First-principles data

N3 Nb2 Ta1 (space group P$\bar{6}$2c) was studied in r2SCAN, where its enthalpy of formation equals -1.3 eV atom⁻¹.